First-principles data

H-terminated Si(001)-(2×1), band of the antisymmetric stretch of H bonded to Ge and Si (one mode per cell) at the reacting site after the step H* + H* → H2(g) (with both atoms from the first of two neighbouring top atoms that aren't dimerised (SiH-H and GeH-H); each site atom also has an outer H), in-plane cell area of 2.4 nm² | r²SCAN+rVV10 (remark: not checked against measurements; this method's intensities are noisy on Si and Ge, and weak ones by twofold or more; the product may have lower forms) | infrared intensity (per cell, field normal to the surface) 7.4 km/mol
(0001) face of beta-Si₃N₄ carrying 6.0 NH₂ sites and 6.0 NH sites per nm², band of the N-H stretch of hydrogen-bonded NH2 bonded to two Si (the lower in wavenumber of 2 such; one mode per cell) at the reacting site after the step N-H* + MoCl5 → N-MoCl4* + HCl, in-plane cell area of 1.5 nm² | DFT-PBEsol (remark: not checked against measurements; the product may have lower forms) | infrared intensity (per cell, field normal to the surface) 17 km/mol
OH-terminated amorphous SiO₂ (4.1 OH nm⁻²), band of the rock of CH3 bonded to O (4 modes per cell) at the reacting site after the step O-H* + Si(nPr)(OMe)3 → O-Si(nPr)(OMe)2* + MeOH, in-plane cell area of 1.5 nm² | r²SCAN+rVV10 (remark: not checked against measurements; one small patch, and a learned potential made the glass; the product may have lower forms) | infrared intensity (per cell, field normal to the surface) 18 km/mol
bare α-Al2O3(0001), band of the rock of CH3 bonded to N (the 2nd highest in wavenumber of 3 such; one mode per cell) at the reacting site after the step SiMe3(NMe2) → SiMe3* + NMe2*, 1.4 nm² cell | DFT-PBEsol (remark: not checked against measurements; the product may have lower forms) | infrared intensity (per cell, field normal to the surface) 2.7 km/mol